{"compound": "c-Zr3N4", "method": "rSCAN", "remark": "doubtful: it includes the strain energy of another functional's geometry", "enthalpy of formation [eV atom⁻¹]": -1.81}
{"compound": "LaSc2NO2", "space_group": "P-3m1", "method": "mBEEF", "enthalpy of formation [eV atom⁻¹]": -2.80}
{"compound": "Al3Cu2Ni", "space_group": "P-3m1, No. 164", "method": "rSCAN", "remark": "doubtful: it includes the strain energy of another functional's geometry", "enthalpy of formation [eV atom⁻¹]": -0.37}
{"compound": "Mo2Ta3", "space_group": "I4/mmm, No. 139", "method": "LDA", "remark": "doubtful: it includes the strain energy of another functional's geometry", "enthalpy of formation [eV atom⁻¹]": -0.15}
{"compound": "PbMgSe2", "space_group": "P-3m1, No. 164", "method": "PET-OMAD-S (machine-learned potential)", "enthalpy of formation [eV atom⁻¹]": -0.84}
{"compound": "stannite-type SnCoCu2Se4", "method": "SevenNet-l3i5 (machine-learned potential)", "enthalpy of formation [eV atom⁻¹]": -0.24}
{"compound": "CsLi2F3", "space_group": "I4/mmm", "method": "r2SCAN-L", "enthalpy of formation [eV atom⁻¹]": -2.90}
{"compound": "VTiB4", "space_group": "Immm, No. 71", "method": "r2SCAN+SOC", "enthalpy of formation [eV atom⁻¹]": -0.94}
{"compound": "SnAu2Cd", "space_group": "Fm-3m, No. 225", "method": "r2SCAN+rVV10", "enthalpy of formation [eV atom⁻¹]": -0.04}
{"compound": "ordered ZnSn0.5Si0.5As0.5P1.5", "space_group": "P1, No. 1", "method": "MACE-MPA-0 (machine-learned potential)", "enthalpy of formation [eV atom⁻¹]": -0.24}
{"compound": "Zn4YMg", "space_group": "Immm, No. 71", "method": "HSE06", "enthalpy of formation [eV atom⁻¹]": -0.24}
{"compound": "InB4AsSb4", "space_group": "R3m, No. 160", "method": "BEEF-vdW", "enthalpy of formation [eV atom⁻¹]": 0.34}
{"compound": "hexagonal La2O3", "method": "r2SCAN+rVV10", "enthalpy of formation [eV atom⁻¹]": -3.74, "measured": "formation enthalpy -1794.1 kJ/mol, or -3.7189 eV/atom (298 K)"}
{"compound": "AlB3P3As", "space_group": "Pm, No. 6", "method": "RPA@r2SCAN", "enthalpy of formation [eV atom⁻¹]": -0.25}
{"compound": "SnPd", "space_group": "P63/mmc, No. 194", "method": "SOGGA", "enthalpy of formation [eV atom⁻¹]": -0.57}
{"compound": "AgNaF4", "space_group": "I4/mcm, No. 140", "method": "GGA-PBEsol", "enthalpy of formation [eV atom⁻¹]": -1.70}